Computed values

Calculations on the aqueous cleavage of the Ga-As bond of Ga(OH)2(H2O)-AsH2 (a cluster model of GaAs) by acid hydrolysis with H3O⁺ (6 further explicit waters, etchant at 1 mol/L, hydrolysis) with ωB97M-V/SMD//B3LYP-D4 (remark: this method missed its lab check; the metal has fewer neighbors than in many solids, so may react far more easily than its film; the metal may hold too few waters; ωB97M-V's barriers on metals are below measured ones) yield a gas-phase electronic part of the Gibbs energy barrier at 25 °C of 130.3 kJ/mol, a continuum solvation part of the Gibbs energy barrier at 25 °C of -43.5 kJ/mol, a zero-point part of the Gibbs energy barrier at 25 °C of -10.4 kJ/mol, a thermal enthalpy part of the Gibbs energy barrier at 25 °C of -4.1 kJ/mol and an entropic (-TΔS) part of the Gibbs energy barrier at 25 °C of 8.8 kJ/mol.
With ωB97M-V/SMD//B3LYP-D4, we obtain for the aqueous cleavage of the Ge-Si bond of GeH(SiH3)(OH)-SiH3 (a cluster model of SiGe) by F⁻ (3 further explicit waters, etchant at 1 mol/L, direct path with no adduct) (remark: this method missed its lab check; ωB97M-V's barriers for Ge and SiGe are far above those from measured etch rates) a gas-phase electronic part of the Gibbs energy barrier at 25 °C of 12.9 kJ/mol, a continuum solvation part of the Gibbs energy barrier at 25 °C of 74.9 kJ/mol, a zero-point part of the Gibbs energy barrier at 25 °C of -6.4 kJ/mol, a thermal enthalpy part of the Gibbs energy barrier at 25 °C of -1.4 kJ/mol and an entropic (-TΔS) part of the Gibbs energy barrier at 25 °C of 56.7 kJ/mol.
Calculations on the aqueous cleavage of the Si-Si bond of Si(OH)3-SiH3 (a cluster model of silicon) by F⁻ (1 further explicit water, etchant at 1 mol/L, associative path) with ωB97M-V/SMD//B3LYP-D4 (remark: this method missed its lab check; with so few waters the separated reactants lie too high, so the etchant seems too reactive) yield a gas-phase electronic part of the Gibbs energy barrier at 25 °C of -1.5 kJ/mol, a continuum solvation part of the Gibbs energy barrier at 25 °C of 11.4 kJ/mol, a zero-point part of the Gibbs energy barrier at 25 °C of 2.8 kJ/mol, a thermal enthalpy part of the Gibbs energy barrier at 25 °C of -1.5 kJ/mol and an entropic (-TΔS) part of the Gibbs energy barrier at 25 °C of 4.7 kJ/mol.
With ωB97M-V/SMD//B3LYP-D4, we obtain for the aqueous cleavage of the Al-O bond of Al(OH)2(H2O)-OSi(OH)3 (a cluster model of a silicate of Al) by HBr (3 further explicit waters, etchant at 1 mol/L, its parts already together, a path on which the metal first binds the new group) (remark: this method missed its lab check; the metal has fewer neighbors than in many solids, so may react far more easily than its film; the metal may hold too few waters; ωB97M-V's barriers on metals are below measured ones; forms with a further bridge, which can be much lower, were left out) a gas-phase electronic part of the Gibbs energy barrier at 25 °C of -8.2 kJ/mol, a continuum solvation part of the Gibbs energy barrier at 25 °C of 72.8 kJ/mol, a zero-point part of the Gibbs energy barrier at 25 °C of -4.8 kJ/mol, a thermal enthalpy part of the Gibbs energy barrier at 25 °C of -1.3 kJ/mol and an entropic (-TΔS) part of the Gibbs energy barrier at 25 °C of 1.8 kJ/mol.
Calculations on the aqueous cleavage of the Ge-Si bond of GeH-Si at a corner of a ten-atom cage cut from silicon and capped with H, as on a (111) face, with Si elsewhere (a cluster model of SiGe) by F⁻ (3 additional explicit water molecules, 1 M etchant, direct pathway without adduct formation) with ωB97M-V/SMD//B3LYP-D4 (remark: this method missed its lab check; ωB97M-V's barriers for Ge and SiGe are far above those from measured etch rates) yield a gas-phase electronic part of the Gibbs energy barrier at 25 °C of 25.9 kJ/mol, a continuum solvation part of the Gibbs energy barrier at 25 °C of 93.7 kJ/mol, a zero-point part of the Gibbs energy barrier at 25 °C of -7.9 kJ/mol, a thermal enthalpy part of the Gibbs energy barrier at 25 °C of 0.2 kJ/mol and an entropic (-TΔS) part of the Gibbs energy barrier at 25 °C of 57.3 kJ/mol.
With ωB97M-V/SMD//B3LYP-D4, we obtain for Si-N bond breaking by OH⁻(aq) in SiCN modeled as a Si(CH2SiH3)(OH)2-NHSiH3 cluster (3 additional explicit H₂O, etchant at 1 mol L⁻¹, associative reaction path) (remark: this method missed its lab check; ωB97M-V's Si-N barriers are far below those from measured etch rates) a gas-phase electronic part of the Gibbs energy barrier at 25 °C of 53.5 kJ/mol, a continuum solvation part of the Gibbs energy barrier at 25 °C of 9.3 kJ/mol, a zero-point part of the Gibbs energy barrier at 25 °C of -0.3 kJ/mol, a thermal enthalpy part of the Gibbs energy barrier at 25 °C of -8.0 kJ/mol and an entropic (-TΔS) part of the Gibbs energy barrier at 25 °C of 18.8 kJ/mol.
With ωB97M-V/SMD//B3LYP-D4, we obtain for Ge-Si bond oxidation in an aqueous medium with H2SO5 as the oxidizing agent (SiGe represented by a GeH2(SiH3)-SiH3 cluster) (extra explicit H2O: 3, etchant: 1 M and preassociated, oxidation: single-step) (remark: this method missed its lab check; ωB97M-V's barriers for Ge and SiGe are far above those from measured etch rates) a gas-phase electronic part of the Gibbs energy barrier at 25 °C of 62.6 kJ/mol, a continuum solvation part of the Gibbs energy barrier at 25 °C of 20.7 kJ/mol, a zero-point part of the Gibbs energy barrier at 25 °C of -2.0 kJ/mol, a thermal enthalpy part of the Gibbs energy barrier at 25 °C of 2.7 kJ/mol and an entropic (-TΔS) part of the Gibbs energy barrier at 25 °C of 46.4 kJ/mol.
Calculations on the reaction of Si(OH)3-OH with HF in water that breaks the Si-O bond (1 further explicit water, etchant at 1 mol/L, associative path) with ωB97M-V/SMD//B3LYP-D4 (remark: this method missed its lab check) yield a gas-phase electronic part of the Gibbs energy barrier at 25 °C of 19.5 kJ/mol, a continuum solvation part of the Gibbs energy barrier at 25 °C of 2.9 kJ/mol, a zero-point part of the Gibbs energy barrier at 25 °C of 10.2 kJ/mol, a thermal enthalpy part of the Gibbs energy barrier at 25 °C of -3.1 kJ/mol and an entropic (-TΔS) part of the Gibbs energy barrier at 25 °C of 48.3 kJ/mol.
With ωB97M-V/SMD//B3LYP-D4, we obtain for the aqueous oxidation of the Ge-H bond of Ge(SiH3)3-H (a cluster model of SiGe) by peracetic acid (3 further explicit waters, etchant at 1 mol/L, one-step oxidation) (remark: this method missed its lab check; B3LYP-D4 and ωB97M-V disagree, so the saddle may be misplaced; probably too high, as this functional overestimates saddles with a long O-O bond; ωB97M-V's barriers for Ge and SiGe are far above those from measured etch rates) a gas-phase electronic part of the Gibbs energy barrier at 25 °C of 94.5 kJ/mol, a continuum solvation part of the Gibbs energy barrier at 25 °C of -14.8 kJ/mol, a zero-point part of the Gibbs energy barrier at 25 °C of -3.5 kJ/mol, a thermal enthalpy part of the Gibbs energy barrier at 25 °C of 2.7 kJ/mol and an entropic (-TΔS) part of the Gibbs energy barrier at 25 °C of 48.1 kJ/mol.
Calculations on Al–N bond cleavage in Al(OH)2(H2O)-NHAl(OH)2(H2O) (AlN cluster model) by HF2⁻ and NH4⁺ in aqueous solution (3 additional explicit water molecules, 1 M preassociated etchant, incoming ligand binds to the metal first) with ωB97M-V/SMD//B3LYP-D4 (remark: this method missed its lab check; the metal has fewer neighbors than in many solids, so may react far more easily than its film; the metal may hold too few waters; ωB97M-V's barriers on metals are below measured ones; forms with a further bridge, which can be much lower, were left out) yield a gas-phase electronic part of the Gibbs energy barrier at 25 °C of 55.2 kJ/mol, a continuum solvation part of the Gibbs energy barrier at 25 °C of -2.7 kJ/mol, a zero-point part of the Gibbs energy barrier at 25 °C of -9.0 kJ/mol, a thermal enthalpy part of the Gibbs energy barrier at 25 °C of 1.1 kJ/mol and an entropic (-TΔS) part of the Gibbs energy barrier at 25 °C of -2.9 kJ/mol.
Calculations on the aqueous cleavage of the Ti-N bond of Ti(NH2)3-NHTi(NH2)3 (a cluster model of a nitrogen-rich nitride of Ti) by H3PO4 (3 further explicit waters, etchant at 1 mol/L, a path on which the metal first binds the new group) with ωB97M-V/SMD//B3LYP-D4 (remark: this method missed its lab check; rough, as its top isn't a saddle; the metal has fewer neighbors than in many solids, so may react far more easily than its film; the metal may hold too few waters; ωB97M-V's barriers on metals are below measured ones; forms with a further bridge, which can be much lower, were left out) yield a gas-phase electronic part of the Gibbs energy barrier at 25 °C of 134.5 kJ/mol, a continuum solvation part of the Gibbs energy barrier at 25 °C of -74.5 kJ/mol, a zero-point part of the Gibbs energy barrier at 25 °C of -6.1 kJ/mol, a thermal enthalpy part of the Gibbs energy barrier at 25 °C of 0.1 kJ/mol and an entropic (-TΔS) part of the Gibbs energy barrier at 25 °C of -0.8 kJ/mol.
With ωB97M-V/SMD//B3LYP-D4, we obtain for the aqueous reaction in which H2O2 combined with NH3 oxidizes the silicon–silicon bond of Si(SiH3)2(OH)-SiH3 (a molecular model of silicon) (nonconcerted oxidation, 3 additional explicit H₂O, 1 M preformed etchant complex) (remark: this method missed its lab check) a gas-phase electronic part of the Gibbs energy barrier at 25 °C of 28.5 kJ/mol, a continuum solvation part of the Gibbs energy barrier at 25 °C of -48.1 kJ/mol, a zero-point part of the Gibbs energy barrier at 25 °C of 13.1 kJ/mol, a thermal enthalpy part of the Gibbs energy barrier at 25 °C of -2.3 kJ/mol and an entropic (-TΔS) part of the Gibbs energy barrier at 25 °C of 61.0 kJ/mol.